Simulation summary

tetragonal BCr(110) surface, 5.1 Å film; r2SCAN+rVV10 (remark: doubtful: it includes the strain energy of another functional's geometry); surface energy: 3.38 J/m²
sudburyite (PdSb), (101̄0) surface, 3.6 Å film; DFT-PBE; surface energy: 0.61 J/m²
ordered InTe₀.₅Se₀.₅(110) surface (P4/mmm), 12.2 Å film; SevenNet-0 (machine-learned potential); surface energy: 0.06 J/m²
Pt (Fm-3m), (001) surface, 11.9 Å film; MS2 (remark: doubtful: it includes the strain energy of another functional's geometry); surface energy: 2.37 J/m² [experimental value: Pt (Fm-3m): mean surface energy = 2.28 J/m² (solid at melting point)]
GaAlN2 (Pmn21), (100) surface, 9.4 Å film; PBE+D3 (remark: doubtful: it includes the strain energy of another functional's geometry); surface energy: 2.35 J/m²
BNbSi₂(112̄0) surface (R3m), 4.7 Å film; DFT-PBE (remark: doubtful: it includes the strain energy of another functional's geometry); surface energy: 1.44 J/m²
Al₃CoNi₂(101̄0) surface (P3̄m1), 14.0 Å film; MEAM (force field); surface energy: 1.60 J/m²
TaTi(100) surface (Cmmm), 9.7 Å film; optB86b-vdW (remark: doubtful: it includes the strain energy of another functional's geometry); surface energy: 2.29 J/m²
CdLi₃(110) surface (Fm3̄m), 4.7 Å film; PET-OMAD-S (machine-learned potential); surface energy: 0.55 J/m²
Au₂La(101̄1) surface (P6/mmm), 13.5 Å film; PET-OMAD-S (machine-learned potential); surface energy: 0.72 J/m²
NiCu2 (Immm), (010) surface, 5.4 Å film; DFT-PBEsol (remark: doubtful: it includes the strain energy of another functional's geometry); surface energy: 2.46 J/m²
PtNiSi2 (Pmc21), (010) surface, 17.6 Å film; DFT-PBEsol (remark: doubtful: it includes the strain energy of another functional's geometry); surface energy: 2.45 J/m²
icosahedral boron arsenide (AsB₆), (101̄1) surface, 9.7 Å film; PET-OMat-S+D3(BJ) (machine-learned potential); surface energy: 2.98 J/m²
YSc2N3 (I4/mmm), (110) surface, 9.3 Å film; DFT-PBEsol; surface energy: 1.09 J/m²
ordered Cd₀.₄Zn₀.₆S₀.₆Se₀.₄(112̄0) surface (R3m), 3.9 Å film; DFT-PBEsol (remark: doubtful: it includes the strain energy of another functional's geometry); surface energy: 0.30 J/m²
RhCuF8 (Imm2), (100) surface, 6.2 Å film; DFT-PBEsol (remark: doubtful: it includes the strain energy of another functional's geometry); surface energy: 0.92 J/m²